MgAg$_{2}$SiTe$_{4}$ [I$\bar{4}$2m] | TASK | hole mass (harmonic mean over directions) 0.369 m_e
perovskite CsCaH$_{3}$ | r²SCAN-L | hole mass (harmonic mean over directions) 0.961 m_e
IrGeSe [P2$_{1}$] | SCAN (remark: doubtful) | hole mass (harmonic mean over directions) 0.373 m_e
ZnAl$_{2}$SiAs$_{4}$ [I$\bar{4}$2m] | rSCAN | hole mass (harmonic mean over directions) 0.256 m_e
Rb$_{2}$SnBr$_{5}$Cl [I4mm] | PBEsol (remark: doubtful) | hole mass (harmonic mean over directions) 1.044 m_e
Cd2MgZn5Te8 [Cm] | optB88-vdW | hole mass (harmonic mean over directions) 0.218 m_e
Li$_{4}$Sr$_{4}$AsP$_{3}$ [Pm] | PBEsol | hole mass (harmonic mean over directions) 0.346 m_e | shear modulus (Hill average) 31.48 GPa | Young's modulus (Hill average) 76.47 GPa | highest zone-centre vibration of the computed cell 377.3 cm⁻¹ | energy of mixing from LiSrAs and LiSrP in the Pnma structure 2.030 meV/atom | Poisson's ratio (Hill average) 0.215
Mg2Pb3S4Se [R-3m] | PBEsol | hole mass (harmonic mean over directions) 0.272 m_e | shear modulus (Hill average) 32.54 GPa | Young's modulus (Hill average) 83.56 GPa | elastic constant C11 98.43 GPa | elastic constant C12 41.89 GPa
BeCd$_{2}$SeTe$_{2}$ [Imm2] | r2SCAN | hole mass (harmonic mean over directions) 0.257 m_e
CdHg$_{2}$C$_{3}$N$_{6}$ [C2/m] | SCAN+rVV10 (remark: doubtful) | hole mass (harmonic mean over directions) 0.725 m_e
ScSiSe3 [R-3], sheet, 4 layers | r²SCAN+D3(BJ) | hole mass (harmonic mean over directions) 4.695 m_e
Cs3RbMg4P4 [I4mm] | LDA (remark: doubtful) | hole mass (harmonic mean over directions) 0.791 m_e
BiGaO3 [R-3] | PBEsol (remark: doubtful: it relaxed to a cell whose proportions differ from the given one's by over 8%) | hole mass (harmonic mean over directions) 1.425 m_e | shear modulus (Hill average) 26.90 GPa | Young's modulus (Hill average) 66.18 GPa | elastic constant C11 176.6 GPa | elastic constant C12 69.02 GPa
RbSr$_{2}$BiO$_{5}$ [Immm] | PBEsol (remark: doubtful) | hole mass (harmonic mean over directions) 2.480 m_e
Mg$_{2}$ZrTiO$_{6}$ [R3] | PBEsol (remark: doubtful) | hole mass (harmonic mean over directions) 2.062 m_e
Na$_{4}$CuAgCl$_{6}$ [Cmmm] | r2SCAN (remark: doubtful) | hole mass (harmonic mean over directions) 2.430 m_e